Calculated properties

Cu2NiSn in P4/mmm (-4.5% uniaxial strain along [110]) was studied in LDA, where its D(E) averaged from about 0.2 eV below to about 0.2 eV above E$_F$ equals 0.409 states/eV per atom and its ⟨v$_F$⟩ equals 7.449 10⁵ m/s.
Within TM, RhNiCu$_3$Al$_5$ in P4mm, #99 (+2% equibiaxial strain in (100)) is found to have a D(E) averaged from about 0.2 eV below to about 0.2 eV above E$_F$ of 0.308 states/eV per atom.
V$_5$Ru$_2$Fe in I4/mmm, #139 (uniaxially strained by +1% along [001]) was studied in PBEsol, where its D(E) averaged from about 0.2 eV below to about 0.2 eV above E$_F$ equals 0.857 states/eV per atom, its E$_{strain}$ equals 1.275 meV atom⁻¹ and its uniaxial stress (+ tensile, − compressive) equals 3.595 GPa.
Ta2Ir5Co in Amm2 was studied in LDA, where its D(E) averaged from about 0.2 eV below to about 0.2 eV above E$_F$ equals 0.489 states/eV per atom.
LaCoGe in P4/nmm, #129 (lattice parameters set to LaCoSi values) was studied in PBEsol, where its D(E) averaged from about 0.2 eV below to about 0.2 eV above E$_F$ equals 0.602 states/eV per atom, its spin polarization P close to the Fermi level equals 38.39 % and its maximum spin magnetic moment on a single atom equals 0.262 μ_B.
Ir8Co in I4/mmm was studied in HSE06, where its D(E) averaged from about 0.2 eV below to about 0.2 eV above E$_F$ equals 0.711 states/eV per atom.
Within r²SCAN+rVV10, PtTaF$_6$ in C2/m, #12 (-2.4% equibiaxial strain in (100)) is found to have a D(E) averaged from about 0.2 eV below to about 0.2 eV above E$_F$ of 0.488 states/eV per atom.
Within r²SCAN+SOC, Ti5Se4 in I4/m (at 2.5 GPa) is found to have a D(E) averaged from about 0.2 eV below to about 0.2 eV above E$_F$ of 0.685 states/eV per atom.
CaLaZn in I4mm, #107 (uniaxially strained by -0.8% along [100]) was studied in vdW-DF-C09, where its D(E) averaged from about 0.2 eV below to about 0.2 eV above E$_F$ equals 0.771 states/eV per atom, its ⟨v$_F$⟩ equals 3.161 10⁵ m/s, its E$_{strain}$ equals 0.098 meV atom⁻¹ and its uniaxial stress (+ tensile, − compressive) equals -0.311 GPa.
Ba$_2$ZrTaO$_6$ in Fm$\bar{3}$m, #225 was studied in LDA, where its D(E) averaged from about 0.2 eV below to about 0.2 eV above E$_F$ equals 0.198 states/eV per atom.
Within HSEsol+SOC, Sr2Ga2Bi in Cmmm (+1% biaxial strain in the (001) plane) is found to have a D(E) averaged from about 0.2 eV below to about 0.2 eV above E$_F$ of 0.430 states/eV per atom, an E$_{strain}$ of 1.617 meV atom⁻¹ and an average of the two in-plane principal stresses (tension taken as positive) of 0.791 GPa.
Within LDA, ScPdCu$_3$Ni in R3m, #160 (+1.5% equibiaxial strain in (0001)) is found to have a D(E) averaged from about 0.2 eV below to about 0.2 eV above E$_F$ of 0.469 states/eV per atom.